Calculations on In diffusion along the coincidence interface of Rh(111) with Al-terminated α-Al2O3(0001) (matched at 3:1 surface cells, rotated by 30°, Al2O3 strained by -2.2% and -2.2%) with PBEsol (remark: the same calculation in r2SCAN missed its lab check; an idealized interface; the cell's two interfaces act on each other across the thin layer) yield a segregation energy from its most stable site in bulk Rh (negative if bound) of -0.33 eV.